Simulation summary

Q: What does DFT (PBEsol) give for substitutional Li on the C site in 3C-SiC (defect charge +1, spin moment 2 μB, off-center Li in a vacancy-interstitial-like configuration) (remark: from a small supercell, whose images affect the defect strongly)?
A: The distance from Li to C (the 3 nearest C among the neighbors of Li and of its starting site) is 1.97 Å, the distance from Li to Si (the nearest Si among the neighbors of Li and of its starting site) is 2.22 Å, the distance from Li to Si (the 2nd to 3rd nearest Si among the neighbors of Li and of its starting site) is 2.25 Å, the distance from Li to Si (the 4th to 5th nearest Si among the neighbors of Li and of its starting site) is 2.36 Å, the distance from Li to Si (the 6th nearest Si among the neighbors of Li and of its starting site) is 2.38 Å and the distance from Li to Si (the 7th nearest Si among the neighbors of Li and of its starting site) is 3.44 Å.